Computed values

Task: estimate the ωB97X-D3(BJ) result for the protonolysis reaction ReCl5 + HN(CH3)2 → Re(N(CH3)2)Cl4 + HCl in the gas phase.
Answer: length of the new rhenium–nitrogen bond in the first reaction product 1.83 Å, BO_Mayer(Re–N) of the new bond in product 1 1.44, Re Hirshfeld charge (first product) 0.49 e, distance between the newly bonded H and Cl atoms in the second product 1.28 Å and Mayer bond order of the new H-Cl bond in the second product 0.99